Computed values

Calculations on an O atom (bonded to 2 Ga and 1 Zn at 1.80 to 1.97 Å) in amorphous Ga-Zn oxide (Ga:Zn = 2:1) (defect-free, quenched sample 4) with r2SCAN with semicore states (remark: such values missed their lab check; a learned potential made the glass) yield a ¹⁷O C_Q of 5.24 MHz. Calculations on an O atom (bonded to 1 In and 2 Zn; 3.72 Å from the defect) at interstitial H (charge +1; as a hydroxyl; nearest metals Zn at 2.5 Å, Zn at 2.6 Å, Ga at 3.3 Å, Zn at 3.4 Å and In at 3.4 Å) in low-density a-InGaZnO4 model with ρ = 5.24 g·cm⁻³ with r2SCAN (remark: such values missed their lab check; a learned potential made the glass; includes a lasting rearrangement of the glass) yield a ¹⁷O C_Q of 5.09 MHz and an electric-field-gradient (EFG) asymmetry η of 0.41. With rev-vdW-DF2, we obtain for the reaction CCHCCCHCHCC* → CCCHCHCC* + CHC* on Rh(100) (remark: this method missed its lab check; the barrier may be too low, as DFT didn't follow the whole path) a transition-state energy relative to the adsorbed reactant of 1.05 eV. With HSE06 ΔSCF on r2SCAN+rVV10 geometries, we obtain for a Ni atom (in C5H5Ni; bonded to 2 C, and to 3 N of the surface) of the adsorbed product of the step N-H* + NiCp2 → N-Ni(C5H5)* + CpH on (0001) surface of β-Si3N4 with NH2 and NH coverages of 6.0 and 6.0 nm⁻² (adsorbed at an areal density of 0.67/nm²) (remark: its lab check passed, but had no case like this; its calibration, in a metal, may not carry over; the product may have lower forms; less sure, as electrons probably drifted into a level that the hole pulls down; functionals disagree widely; less sure for a transition metal in a compound) a Ni 2p3/2 core-level binding energy (CLBE, from the surface's pre-adsorption vacuum level, aligned to one measured peak) of 858.11 eV. With PBEsol ΔSCF on r2SCAN+rVV10 geometries, we obtain for a Cl atom (bonded to P) of intact adsorbed PCl3 on hydroxylated (-111) face of monoclinic-phase HfO2 bearing 2.3 terminal and 2.3 bridging OH groups per square nanometer (adsorbed at an areal density of 0.76/nm²) (remark: not checked against measurements; at best metastable, as a reacted form is lower) a Cl 2p3/2 binding energy minus that of Cl bonded to P in gaseous PCl3 of -1.20 eV. Calculations on chd* → cyclo[CH2CHCHCHCHCH]* + H* on Ir(111) with 5.8 CO nm⁻² preadsorbed (1.03 nm² cell, chd: 1,3-cyclohexadiene) with RPBE//rev-vdW-DF2 (remark: the layer rearranges into a higher form than its reference, and a lower one may exist; any barrier to entering the layer is left out) yield an E_TS relative to the gas-phase reactant of 1.29 eV. With r2SCAN, we obtain for a defect pair of a Si antisite on the C site and the C vacancy (Si(C)–V(C)) in 4H-SiC (P63mc) (C_k–C_k site pair, M(q = -1) = 1 μ_B, M(q = -2) = 0 μ_B) (remark: the same atoms are lower as another defect; it has rearranged away from the named sites; such energies were too low in their lab check) a vertical electron photoionization energy of the defect in charge state -2 of 0.64 eV and a vertical PL energy, valence band hole captured by the defect at q = -2 of 1.97 eV. Calculations on a defect pair of C at the N position and Ti at the Al position (C(N)–Ti(Al)) in AlN (charge +1, spin 1/2, about C3v symmetry, nucleus: Ti with 3 N at 1.92 Å and 1 C at 1.97 Å, part of the defect, 1.97 Å from the atom with the most spin) with r2SCAN on HSE06 geometries (remark: not checked against measurements) yield a ⁴⁷Ti quadrupolar coupling constant of 36.0 MHz. Calculations on a bilayer of GaSe-type GaInS2 (S-In-Ga-S from the bottom) on SnSe2 in AbC BccB stacking (stacking sequence read from the bottom up, capital letters denote anions, lattice-matched by strain) with r2SCAN+rVV10 (remark: not checked against measurements) yield a computed energy band gap of 1.0 eV. With r2SCAN+rVV10, we obtain for perovskite SrZrO3 with 2 Gd for Sr and 1 Sr vacancy in 8 formula units (lowest arrangement found, stress-free, space group Pm, pseudocubic axes a ≤ b ≤ c) (remark: not checked against measurements; includes local shifts around the defects) an average Zr polar off-centering along a of 0.036 angstrom, an average polar displacement of Zr along b of 0.000 angstrom, an average Zr polar off-centering along c of 0.041 angstrom and an ionic polarization P_ion (nominal charges) of 12.3 μC/cm². Calculations on the reaction O-H* + B(OiPr)3 → O-B(OiPr)2* + iPrOH (first ligand exchange) on hydroxylated α-cristobalite SiO2(101) (single silanols, 4.9 OH/nm²) (periodic cell with a 1.63 nm² cross section) with HSE06-D3(BJ)//r2SCAN+rVV10 (remark: not checked against measurements) yield an E_ads before reaction (negative = bound) of -1.03 eV, a ΔE from infinitely separated reactants to infinitely separated products of -0.61 eV, a reaction energy from isolated reactants to adsorbed products (before desorption) of -1.25 eV and a volatile by-product desorption energy of 0.64 eV. With RPBE on rescaled r2SCAN geometries, we obtain for a free-standing (100) nanofilm (thickness 1.84 nm) of tetragonal NbP (I41md) (11-layer slab) (remark: this method missed its lab check on elements' work functions) a work function Φ of 4.46 eV.